Simulation summary

| crystal | system | functional | remark | result |
|---|---|---|---|---|
| BPSG with an atomic ratio B:P:Si = 3:2:14 (modeled as Si₂₈B₆P₄O₇₅) | reaction Si-O + H2S → Si-SH + H-O of one molecule with one Si-O bond, mean value for 3 representative bonds | PBE0-D3(BJ) on r2SCAN+rVV10 geometries | barely checked against measurements; the glass is a bond-switching model; probably about 0.2 eV too low, to judge by coupled cluster on molecules | ΔE‡ (relative to the separated gas molecule and glass) 2.15 eV; transition-state energy above the molecule's lowest state beside the bond 1.98 eV |
| bare Al(111) | reaction CCTBA → CO* + C11H10Co2O5* (dissociative adsorption), 1.10 nm² cell | RPBE//r2SCAN+rVV10 | r2SCAN+rVV10 missed its lab check on barriers | transition-state energy relative to the separated reactants 1.87 eV; backward reaction barrier 0.37 eV |
| porous organosilicate glass (SiCOH) with two methyl groups to three Si (modelled as Si27C18O45H54) | reaction Si-O + CH3OH → Si-OCH3 + H-O of one molecule with one Si-O bond, at one 1.63 Å bond picked for a low product, with the attacked Si bonded to 3 O and 1 C, and the leaving O to 2 Si at an angle of 138° to the bond | rev-vdW-DF2 on r2SCAN+rVV10 geometries | barely checked against measurements; the glass is a bond-switching model; probably about 0.2 eV too low, to judge by coupled cluster on molecules; the highest of 2 saddles; a higher saddle may lie on the way | ΔE‡ (relative to the separated gas molecule and glass) 1.08 eV; transition-state energy above the molecule's lowest state beside the bond 1.46 eV |
| Si(100)-(2×1):H with one H per dimer atom | etch step (*Si)2(*SiH)Si• + Cl2(g) → (*Si)2(*SiH)SiCl + Cl(g) (the dangling bond taking Cl from Cl2), lateral cell size: 1.18 nm² | rev-vdW-DF2//r2SCAN+rVV10 | r2SCAN+rVV10 missed its lab check on barriers; semilocal DFT tends to lower or remove radicals' barriers; without the halogen atom's spin-orbit coupling | transition-state energy relative to the separated reactants -0.32 eV |
| amorphous hydrogenated silicon with 10 at.% hydrogen content (simulated as H₁₂Si₁₀₈) | reaction Si-H + H2S → Si-SH + H2 of one molecule with one Si-H bond, scissile Si–H bond of 1.5 Å, picked for low TS energy, attacked Si bound to 1 H and 3 Si, leaving H bound to 1 Si | r2SCAN on r2SCAN+rVV10 geometries | barely checked against measurements; a learned potential made the glass; some cells of the glass have a lower form; probably about 0.2 eV too low, to judge by coupled cluster on molecules; the highest of 3 saddles; a higher saddle may lie on the way; the gap nearly closes, so one determinant may be unreliable | ΔE‡ (relative to the separated gas molecule and glass) 1.22 eV |
| B-doped silica glass with B/Si = 4/15 (simulated as Si₃₀B₈O₇₂) | reaction Si-O + NH3 → Si-NH2 + H-O of one molecule with one Si-O bond, single typical site: bond length 1.61 Å, Si under attack with 4 O neighbors, departing O with 2 Si neighbors and a bond angle of 144° | r2SCAN+rVV10 | barely checked against measurements; the glass is a bond-switching model; probably about 0.2 eV too low, to judge by coupled cluster on molecules | ΔE‡ (relative to the separated gas molecule and glass) 1.52 eV; transition-state energy above the molecule's lowest state beside the bond 1.91 eV |
| OH-containing amorphous SiO₂ (OH/Si molar ratio 1/6, cell composition Si₃₆O₇₅H₆) | reaction Si-OH + H2S → Si-SH + H2O of one molecule with one Si-OH bond, local environment of one typical 1.61 Å bond: 4 O around the attacked Si, 1 H and 1 Si on the leaving O, whose remaining bond makes 117° with that bond | PBE0-D3(BJ) on r2SCAN+rVV10 geometries | barely checked against measurements; the glass is a bond-switching model; probably about 0.2 eV too low, to judge by coupled cluster on molecules; the highest of 2 saddles; a higher saddle may lie on the way | ΔE‡ (relative to the separated gas molecule and glass) 1.55 eV; transition-state energy above the molecule's lowest state beside the bond 1.82 eV |
| amorphous phase of Hf₂Si₂O₅N₂ | reaction Hf-O + HBr → Hf-Br + H-O of one molecule with one Hf-O bond, at one 2.02 Å bond picked for a low transition state, with the attacked Hf bonded to 3 O and 2 N, and the leaving O to 1 Si and 1 Hf at an angle of 104° to the bond | PBE0-D3(BJ) on r2SCAN+rVV10 geometries | barely checked against measurements; a learned potential made the glass; probably about 0.2 eV too low, to judge by coupled cluster on molecules; the search is unsure in glasses with a metal; the attacked bond doesn't fully break | ΔE‡ (relative to the separated gas molecule and glass) 0.48 eV; transition-state energy above the molecule's lowest state beside the bond 0.14 eV |
| amorphous Si3N4 with 4.3 F and 4.3 NH per nm² | etch step (*N)SiF3 + Cl(g) → *N• + SiClF3(g) (Cl• breaking the last Si-N back bond, from the Si side; once the site has reacted with 2 HF), site with one Si atom initially bonded to three F (1.57, 1.58, 1.58 Å) and one N (1.67 Å), 1.16 nm² surface cell | HSE06-D3(BJ)//r2SCAN+rVV10 | this method missed its lab check on barriers; a higher saddle may lie on the way; its edge-sharing tetrahedra may be unusually reactive; one patch of a glass that a learned potential made; one site of one small amorphous model; semilocal DFT tends to lower or remove radicals' barriers; the surface is metastable, as it has a lower form; without the halogen atom's spin-orbit coupling | transition-state energy relative to the separated reactants 0.13 eV |
| amorphous carbon-doped silicon oxide (SiCOH) with a methyl/Si molar ratio of unity (represented by Si₂₂C₂₂O₃₃H₆₆) | reaction Si-O + H2S → Si-SH + H-O of one molecule with one Si-O bond, mean value for 3 representative bonds | rev-vdW-DF2 on r2SCAN+rVV10 geometries | barely checked against measurements; the glass is a bond-switching model; probably about 0.2 eV too low, to judge by coupled cluster on molecules; at some sites a higher saddle may lie on the way | ΔE‡ (relative to the separated gas molecule and glass) 1.69 eV; transition-state energy above the molecule's lowest state beside the bond 1.96 eV |
| α-cristobalite SiO2(101) with 4.9 single silanols per nm² | reaction O-AlEt2* + O3 → O-AlEt(CH2CH2-OOOH)* (oxidant's insertion; following O-H* + AlEt3 → O-AlEt2* + C2H6; the grafted Al is bonded to one O and one OH of the surface), 1.63 nm² cell | RPBE//r2SCAN+rVV10 | not checked against measurements; a higher saddle may lie on the way; a lower path may exist; a spin crossing wasn't calculated; one determinant describes ozone poorly | transition-state energy relative to the separated reactants -0.19 eV; reverse barrier relative to an intermediate state 1.58 eV |
| amorphous phase of WO₃ | reaction W-O + H2 → W-H + H-O of one molecule with one W-O bond, single typical site: bond length 2.02 Å, W under attack with 5 O neighbors, departing O with 2 W neighbors and a bond angle of 170° | rev-vdW-DF2 on r2SCAN+rVV10 geometries | barely checked against measurements; a learned potential made the glass; its cells are open ones, with large voids; probably about 0.2 eV too low, to judge by coupled cluster on molecules; the search is unsure in glasses with a metal; reducing the cations instead may be far more favourable; the attacked bond doesn't fully break | ΔE‡ (relative to the separated gas molecule and glass) 1.80 eV; transition-state energy above the molecule's lowest state beside the bond 1.92 eV |
| amorphous SiOₓ with x = 1.5 (modelled as Si44O66) | reaction Si-O + H2 → Si-H + H-O of one molecule with one Si-O bond, at one 1.63 Å bond picked as typical, with the attacked Si bonded to 3 O and 1 Si, and the leaving O to 2 Si at an angle of 146° to the bond | r2SCAN+rVV10 | barely checked against measurements; the glass is a bond-switching model; probably about 0.2 eV too low, to judge by coupled cluster on molecules | ΔE‡ (relative to the separated gas molecule and glass) 2.77 eV; transition-state energy above the molecule's lowest state beside the bond 2.86 eV |
| amorphous La2Hf2O7 | reaction Hf-O + H2 → Hf-H + H-O of one molecule with one Hf-O bond, lowest found in a search over such bonds | r2SCAN+rVV10 | barely checked against measurements; a learned potential made the glass; probably about 0.2 eV too low, to judge by coupled cluster on molecules; the search is unsure in glasses with a metal; the molecule may have easier ways to react; the energy may include a settling of the glass | ΔE‡ (relative to the separated gas molecule and glass) 0.52 eV |
| Si₃₀C₁₀O₅₅H₃₀ supercell representing OSG (SiCOH) with 1 terminal methyl per 3 Si | reaction Si-O + CH3OH → Si-OCH3 + H-O of one molecule with one Si-O bond, representative scissile bond of 1.64 Å, attacked Si center bearing 3 O and 1 C, departing O 2-fold coordinated by Si with a bond angle of 132° | r2SCAN+rVV10 | barely checked against measurements; the glass is a bond-switching model; probably about 0.2 eV too low, to judge by coupled cluster on molecules | ΔE‡ (relative to the separated gas molecule and glass) 1.18 eV; transition-state energy above the molecule's lowest state beside the bond 1.66 eV |
| P-doped amorphous SiO2 (PSG) with eight Si atoms for every P atom (simulation cell Si₃₂P₄O₇₄) | reaction Si-O + CH3OH → Si-OCH3 + H-O of one molecule with one Si-O bond, single typical site: bond length 1.61 Å, Si under attack with 4 O neighbors, departing O with 2 Si neighbors and a bond angle of 132° | r2SCAN+rVV10 | barely checked against measurements; the glass is a bond-switching model; probably about 0.2 eV too low, to judge by coupled cluster on molecules | ΔE‡ (relative to the separated gas molecule and glass) 1.69 eV; transition-state energy above the molecule's lowest state beside the bond 2.32 eV |
| x = 1.75 composition of a-SiOₓ modeled by Si₄₀O₇₀ | reaction Si-Si + HBr → Si-Br + H-Si of one molecule with one Si-Si bond, representative site, bond length 2.35 Å, first shell of attacked Si: 3 O + 1 Si, first shell of leaving Si: 3 O + 1 Si at 106°, 109°, 117° to the bond | PBE0-D3(BJ) on r2SCAN+rVV10 geometries | barely checked against measurements; the glass is a bond-switching model; other bonds change too; probably about 0.2 eV too low, to judge by coupled cluster on molecules | ΔE‡ (relative to the separated gas molecule and glass) 1.91 eV; transition-state energy above the molecule's lowest state beside the bond 2.08 eV |
| amorphous HfSiO4 | reaction Hf-O + H2S → Hf-SH + H-O of one molecule with one Hf-O bond, lowest found in a search over such bonds | rev-vdW-DF2 on r2SCAN+rVV10 geometries | barely checked against measurements; a learned potential made the glass; probably about 0.2 eV too low, to judge by coupled cluster on molecules; the search is unsure in glasses with a metal; the attacked bond doesn't fully break; a higher saddle may lie on the way | ΔE‡ (relative to the separated gas molecule and glass) -0.13 eV |
| a-SiC:H (42 at.% H, Si₄₀C₄₄H₆₀) | reaction Si-CH3 + HBr → Si-Br + CH4 of one molecule with one Si-CH3 bond, single typical site, bond length 1.86 Å, first shell of target Si: 4 C, of leaving C: 3 H and 1 Si, angles to the bond at C: 107°, 113°, 114° | rev-vdW-DF2 on r2SCAN+rVV10 geometries | barely checked against measurements; the glass is a bond-switching model; probably about 0.2 eV too low, to judge by coupled cluster on molecules; the highest of 2 saddles | ΔE‡ (relative to the separated gas molecule and glass) 1.52 eV; transition-state energy above the molecule's lowest state beside the bond 1.37 eV |
| amorphous Y2O3 | reaction Y-O + NH3 → Y-NH2 + H-O of one molecule with one Y-O bond, lowest found in a search over such bonds | PBE0-D3(BJ) on r2SCAN+rVV10 geometries | barely checked against measurements; a learned potential made the glass; probably about 0.2 eV too low, to judge by coupled cluster on molecules; the search is unsure in glasses with a metal; the attacked bond doesn't fully break | ΔE‡ (relative to the separated gas molecule and glass) -0.14 eV |
| amorphous ZnSnO3 | reaction Zn-O + H2 → Zn-H + H-O of one molecule with one Zn-O bond, lowest found in a search over such bonds | PBE0-D3(BJ) on r2SCAN+rVV10 geometries | barely checked against measurements; a learned potential made the glass; probably about 0.2 eV too low, to judge by coupled cluster on molecules; the search is unsure in glasses with a metal; reducing the cations instead may be far more favourable; the molecule may have easier ways to react; includes a lasting rearrangement of the glass | ΔE‡ (relative to the separated gas molecule and glass) 0.74 eV |
| amorphous phase of CaMgSi₂O₆ | reaction Ca-O + H2 → Ca-H + H-O of one molecule with one Ca-O bond, mean value for 3 representative bonds | r2SCAN+rVV10 | barely checked against measurements; a learned potential made the glass; probably about 0.2 eV too low, to judge by coupled cluster on molecules; the search is unsure in glasses with a metal; many such bonds gave no path; at some sites the attacked bond doesn't fully break; at some sites it includes a lasting rearrangement of the glass | ΔE‡ (relative to the separated gas molecule and glass) 2.43 eV |
| non-crystalline silicon oxycarbide containing 9 atom % C but no H (simulation cell Si₄₂C₁₀O₆₄) | reaction Si-C + HCl → Si-Cl + H-C of one molecule with one Si-C bond, one typical bond, r(Si–C) = 1.89 Å, CN(attacked Si) = 2 O + 2 C, CN(leaving C) = 4 Si, θ at C = 84°, 103°, 112° relative to the bond | PBE0-D3(BJ) on r2SCAN+rVV10 geometries | barely checked against measurements; the glass is a bond-switching model; other bonds change too; probably about 0.2 eV too low, to judge by coupled cluster on molecules | ΔE‡ (relative to the separated gas molecule and glass) 4.20 eV; transition-state energy above the molecule's lowest state beside the bond 2.70 eV |
| amorphous phase of SrTiO₃ | reaction Ti-O + H2 → Ti-H + H-O of one molecule with one Ti-O bond, one typical scissile bond of 1.99 Å, first coordination shell of the attacked Ti: 5 O, of the leaving O: 2 Ti, 2 Sr at 86°, 97° and 101° from the bond | PBE0-D3(BJ) on r2SCAN+rVV10 geometries | barely checked against measurements; a learned potential made the glass; other bonds change too; probably about 0.2 eV too low, to judge by coupled cluster on molecules; the search is unsure in glasses with a metal; reducing the cations instead may be far more favourable | ΔE‡ (relative to the separated gas molecule and glass) 1.71 eV |
| amorphous SiOCN with 11% H (modelled as Si40O40N18C10H14) | reaction Si-O + H2S → Si-SH + H-O of one molecule with one Si-O bond, at one 1.61 Å bond picked as typical, with the attacked Si bonded to 2 O, 1 N and 1 C, and the leaving O to 2 Si at an angle of 152° to the bond | rev-vdW-DF2 on r2SCAN+rVV10 geometries | barely checked against measurements; the glass is a bond-switching model; probably about 0.2 eV too low, to judge by coupled cluster on molecules; the attacked bond doesn't fully break | ΔE‡ (relative to the separated gas molecule and glass) 2.32 eV; transition-state energy above the molecule's lowest state beside the bond 1.80 eV |
| hybrid organosilica glass (SiCOH) with CH₂ substituted for one in four bridging oxygens (simulation cell Si₃₂C₁₆O₄₈H₃₂) | reaction Si-C + CH3OH → Si-OCH3 + H-C of one molecule with one Si-C bond, one representative site, d(Si–C) = 1.86 Å, attacked Si bound to 2 O + 2 C, leaving C to 2 H + 2 Si, ∠Si–C–X = 108°, 110°, 118° | r2SCAN on r2SCAN+rVV10 geometries | barely checked against measurements; the glass is a bond-switching model; probably about 0.2 eV too low, to judge by coupled cluster on molecules | ΔE‡ (relative to the separated gas molecule and glass) 2.10 eV; transition-state energy above the molecule's lowest state beside the bond 2.44 eV |
| amorphous InGaZnO4 | reaction Ga-O + NH3 → Ga-NH2 + H-O of one molecule with one Ga-O bond, lowest found in a search over such bonds | PBE0-D3(BJ) on r2SCAN+rVV10 geometries | barely checked against measurements; a learned potential made the glass; probably about 0.2 eV too low, to judge by coupled cluster on molecules; the search is unsure in glasses with a metal | ΔE‡ (relative to the separated gas molecule and glass) 0.26 eV |
| amorphous phase of Ga₂O₃ | reaction Ga-O + H2S → Ga-SH + H-O of one molecule with one Ga-O bond, mean value for 2 representative bonds | rev-vdW-DF2 on r2SCAN+rVV10 geometries | barely checked against measurements; a learned potential made the glass; probably about 0.2 eV too low, to judge by coupled cluster on molecules; the search is unsure in glasses with a metal; many such bonds gave no path; the molecule may have easier ways to react; at some sites the attacked bond doesn't fully break | ΔE‡ (relative to the separated gas molecule and glass) 2.48 eV |
| Ge(100)-(2×1), with one H on each dimer atom | etch step (*Ge)2GeI2 + I(g) → (*Ge)GeI3 + *Ge• (I• breaking the Ge-Ge back bond; once the site has reacted with 1 HI), 1.28 nm² cell | rev-vdW-DF2//r2SCAN+rVV10 | r2SCAN+rVV10 missed its lab check on barriers; a structure isn't fully relaxed; its electronic state is in doubt; semilocal DFT tends to lower or remove radicals' barriers; the saddle may be that of another motion; without the halogen atom's spin-orbit coupling | transition-state energy relative to the separated reactants -0.82 eV |
| amorphous Nb2O5 | reaction Nb-O + CH3OH → Nb-OCH3 + H-O of one molecule with one Nb-O bond, at one 2.05 Å bond picked as typical, with the attacked Nb bonded to 7 O, and the leaving O to 2 Nb at an angle of 110° to the bond | PBE0-D3(BJ) on r2SCAN+rVV10 geometries | barely checked against measurements; a learned potential made the glass; other bonds change too; probably about 0.2 eV too low, to judge by coupled cluster on molecules; the search is unsure in glasses with a metal; the attacked bond doesn't fully break | ΔE‡ (relative to the separated gas molecule and glass) 1.11 eV |
| hydroxylated hexagonal La₂O₃(0001) (10.0 OH nm⁻²) | reaction O-H* + TaCl5 → O-TaCl4* + HCl (first ligand exchange), 1.20 nm² simulation cell | ωB97M-V//r2SCAN+rVV10 | r2SCAN+rVV10 missed its lab check on barriers; a higher saddle may lie on the way; the saddle covers only a later part of the step; the saddle may be that of another motion | transition-state energy relative to the separated reactants -2.69 eV |
| amorphous phase of GeSe | reaction Ge-Se + H2O → Ge-OH + H-Se of one molecule with one Ge-Se bond, lowest among the bonds of this kind examined | r2SCAN on r2SCAN+rVV10 geometries | barely checked against measurements; a learned potential made the glass; probably about 0.2 eV too low, to judge by coupled cluster on molecules | ΔE‡ (relative to the separated gas molecule and glass) 0.64 eV |